First-principles data

Task: estimate the HSE06 hybrid DFT result for Ca1 O6 P1 Pd1 (space group P312, trigonal) (remark: without LO-TO splitting).
Answer: highest optical phonon frequency at Γ 773 cm^-1

Q: What does r2SCAN meta-GGA give for Au2 Rh6 Ti1 (space group Immm, orthorhombic)?
A: The ΔE<sub>f</sub> is -0.21 eV per atom.